Simulation summary

crystal & symmetry & case & method & upper cut-off frequency enclosing 50% of the integrated spectral thermal conductivity κ(ω) [cm^-1] & upper cut-off frequency enclosing 90% of the integrated spectral thermal conductivity κ(ω) [cm^-1] \\
\hline
MnP₂O₇ & P-1 & T = 300 K & r²SCAN+U & 85 & 276 \\
κ-Zr₉Mo₄O₃ & - & T = 600 K & r²SCAN & 60 & 132 \\